{"formula": "Mo₂Ba₃O₇", "sg": "I4/mmm, tetragonal", "xc": "PBEsol", "remark": "doubtful", "DOS within ~0.4 eV of E_F [states/eV per atom]": 0.380}
{"formula": "FeCo", "sg": "P4/mmm, tetragonal", "case": "neutral Fe-on-Co antisite (Fe(Co)), (001)-oriented, in-plane biaxial strain of -3.6%, supercell size 32 atoms", "xc": "PBEsol", "DOS within ~0.4 eV of E_F [states/eV per atom]": 0.808, "spin polarization near E_F [%]": -49.49, "net magnetic moment of the simulation cell (spin only) [μB]": 70.24, "maximum site-projected spin moment [μB]": 2.643}
{"formula": "Mo₂WZrSi₄", "sg": "Pmm2, orthorhombic", "xc": "optB88-vdW", "DOS within ~0.4 eV of E_F [states/eV per atom]": 0.569}
{"formula": "Ti₂CN", "sg": "R3̄m, rhombohedral", "xc": "PBE", "DOS within ~0.4 eV of E_F [states/eV per atom]": 0.333}
{"formula": "Ir₆CrMnSi₈", "sg": "R3, rhombohedral", "xc": "LDA", "DOS within ~0.4 eV of E_F [states/eV per atom]": 0.544, "spin polarization near E_F [%]": -7.08, "maximum site-projected spin moment [μB]": 1.585}
{"formula": "Ru₂B₃", "sg": "P6₃/mmc, hexagonal", "xc": "r²SCAN+rVV10", "DOS within ~0.4 eV of E_F [states/eV per atom]": 0.200}
{"formula": "GaInAsSb", "sg": "R3m, rhombohedral", "case": "Pb incorporated on the In sublattice (Pb(In)), 1/7 substitution", "xc": "optB88-vdW", "remark": "doubtful", "DOS within ~0.4 eV of E_F [states/eV per atom]": 0.164}
{"formula": "GaInSb₂", "sg": "R3m, rhombohedral", "case": "Te incorporated on the Sb sublattice (Te(Sb)) (next to 4 In), 25% Te substitution", "xc": "PBE", "remark": "doubtful", "DOS within ~0.4 eV of E_F [states/eV per atom]": 0.330}
{"formula": "C15 Co₂Zr", "case": "Nb incorporated on the Zr sublattice (Nb(Zr)), 25% Nb substitution", "xc": "PBEsol", "DOS within ~0.4 eV of E_F [states/eV per atom]": 1.297}
{"formula": "cubic VC", "xc": "PBEsol", "DOS within ~0.4 eV of E_F [states/eV per atom]": 0.560}
{"formula": "AlB2P2As", "sg": "Cm", "case": "under +3% of biaxial strain in the (10-10) plane (on the ordered crystal's own axes)", "xc": "r2SCAN", "DOS within ~0.4 eV of E_F [states/eV per atom]": 0.244}
{"formula": "Si5C4Ge", "sg": "Cm", "xc": "LAK", "DOS within ~0.4 eV of E_F [states/eV per atom]": 0.076}